DFT results

Crystal  Case  Method  Remark  Fundamental frequency in the Morse oscillator model [1/cm]
β-Si3N4(0001) with 6.0 NH2/nm² and 6.0 NH/nm²  band of the symmetric N-H stretch of hydrogen-bonded NH2 bonded to Si (one mode per cell) at the reacting site after the step N-H* + MoCl5 → N-MoCl4* + HCl, cell area 1.5 nm²  r2SCAN+rVV10  such values missed their lab check in r2SCAN+rVV10; the product may have lower forms; rough for a hydrogen-bonded group  3307